At the r2SCAN with HSE06's shift level, amorphous Ge22Te78 oxide (remark: a learned potential made the glass) shows a theoretical Tauc gap of 3.768 eV and a refractive index at a wavelength of 633 nm of 2.075.